When electron ionization of gaseous SiO(OH) with neutral loss of SiO to leave OH⁺ and 2 free electrons is calculated with PBE0-D3(BJ)//ωB97X-D3(BJ) (remark: not checked against measurements), the thermodynamic energy threshold E_thr at 0 K is 15.66 eV.
We ran B2GP-PLYP-D3(BJ)//ωB97X-D3(BJ) on the gas-phase dissociative ionization e⁻ + LuMe → Lu⁺ + CH3 + 2 e⁻ (remark: not checked against measurements) and found that its thermodynamic energy threshold E_thr at 0 K is 8.36 eV.
When the gas-phase dissociative ionization e⁻ + nBuOH → CH3CH2CH2CHOH + H⁺ + 2 e⁻ (parent molecule: 1-butanol) is calculated with ωB97M-V//ωB97X-D3(BJ), the thermodynamic energy threshold E_thr at 0 K is 17.44 eV.
We ran PBE0-D3(BJ)//ωB97X-D3(BJ) on the gas-phase dissociative electron attachment e⁻ + Ti(NH2)3(NMe2) → Ti(NH2)2(NMe2) + NH2⁻ (remark: not checked against measurements) and found that its thermodynamic energy threshold E_thr at 0 K is 3.03 eV.